Computed values

Task: estimate the r²SCAN result for Heusler Cu$_{2}$ZrAl (Fm$\bar{3}$m).
Answer: ratio of the second-greatest to the greatest of the three principal plasma energies 1, share of sunlight that a flat surface absorbs 49 %, transmittance of daylight through a film 200 nm thick 0.00 %, plasmonic quality −ε1/ε2 at 555 nm 0.00, reflectance at 555 nm 45 % and contrast of the reflectance between polarisations at 555 nm 0 points

Task: estimate the r²SCAN result for hexagonal yttrium disilicide.
Answer: ratio of the second-greatest to the greatest of the three principal plasma energies 1, share of sunlight that a flat surface absorbs 30 %, transmittance of daylight through a film 10 nm thick 21 %, plasmonic quality −ε1/ε2 at 633 nm 0.85, reflectance at 633 nm 71 % and contrast of the reflectance between polarisations at 633 nm 26 points

Q: What does r²SCAN give for Sc12Co5Al (Immm)?
A: The ratio of the second-greatest to the greatest of the three principal plasma energies is 0.89, the share of sunlight that a flat surface absorbs is 43 %, the transmittance of daylight through a film 10 nm thick is 21 %, the plasmonic quality −ε1/ε2 at 633 nm is 0.00, the reflectance at 633 nm is 56 % and the contrast of the reflectance between polarisations at 633 nm is 7 points.

Q: What does r²SCAN give for filled beta-Mn-type Mo$_{3}$Ni$_{2}$N?
A: The ratio of the second-greatest to the greatest of the three principal plasma energies is 1, the share of sunlight that a flat surface absorbs is 36 %, the transmittance of daylight through a film 200 nm thick is 0.00 %, the plasmonic quality −ε1/ε2 at 555 nm is 0.10, the reflectance at 555 nm is 63 % and the contrast of the reflectance between polarisations at 555 nm is 0 points.

Task: estimate the r²SCAN result for La3Pd7Ge4 (Immm).
Answer: ratio of the second-greatest to the greatest of the three principal plasma energies 0.69, share of sunlight that a flat surface absorbs 42 %, transmittance of daylight through a film 10 nm thick 33 %, plasmonic quality −ε1/ε2 at 633 nm 0.21, reflectance at 633 nm 52 % and contrast of the reflectance between polarisations at 633 nm 5 points

Q: What does r²SCAN give for PrNdSb$_{4}$ (C2/m)?
A: The ratio of the second-greatest to the greatest of the three principal plasma energies is 0.76, the share of sunlight that a flat surface absorbs is 46 %, the transmittance of daylight through a film 10 nm thick is 36 %, the plasmonic quality −ε1/ε2 at 633 nm is 0.00, the reflectance at 633 nm is 46 % and the contrast of the reflectance between polarisations at 633 nm is 11 points.

Q: What does r2SCAN+rVV10 give for HfTi3N (Pmn21)?
A: The ratio of the second-greatest to the greatest of the three principal plasma energies is 0.83, the share of sunlight that a flat surface absorbs is 45 %, the transmittance of daylight through a film 10 nm thick is 23 %, the plasmonic quality −ε1/ε2 at 1550 nm is 0.00, the reflectance at 1550 nm is 61 % and the contrast of the reflectance between polarisations at 1550 nm is 7 points.

Q: What does r²SCAN give for Mn$_{3}$Al$_{5}$ (P4/mmm)?
A: The ratio of the second-greatest to the greatest of the three principal plasma energies is 1, the share of sunlight that a flat surface absorbs is 36 %, the transmittance of daylight through a film 10 nm thick is 17 %, the plasmonic quality −ε1/ε2 at 300 nm is 0.36, the reflectance at 300 nm is 52 % and the contrast of the reflectance between polarisations at 300 nm is 8 points.

Task: estimate the r²SCAN result for Bi$_{10}$Se$_{3}$ (R$\bar{3}$m) (remark: only rough, in a semimetal).
Answer: ratio of the second-greatest to the greatest of the three principal plasma energies 1

Task: estimate the r²SCAN result for MnCo$_{3}$Si$_{4}$ (R3) (remark: only rough, in a semimetal).
Answer: ratio of the second-greatest to the greatest of the three principal plasma energies 0.41

Q: What does r2SCAN+rVV10 give for CaAu$_{6}$Bi$_{2}$ (P3m1)?
A: The ratio of the second-greatest to the greatest of the three principal plasma energies is 1, the share of sunlight that a flat surface absorbs is 41 %, the transmittance of daylight through a film 10 nm thick is 16 %, the plasmonic quality −ε1/ε2 at 633 nm is 0.00, the reflectance at 633 nm is 58 % and the contrast of the reflectance between polarisations at 633 nm is 2 points.

Task: estimate the r²SCAN result for AuCu3-type LuPd$_{3}$.
Answer: ratio of the second-greatest to the greatest of the three principal plasma energies 1, share of sunlight that a flat surface absorbs 51 %, transmittance of daylight through a film 10 nm thick 24 %, plasmonic quality −ε1/ε2 at 633 nm 0.00, reflectance at 633 nm 40 % and contrast of the reflectance between polarisations at 633 nm 0 points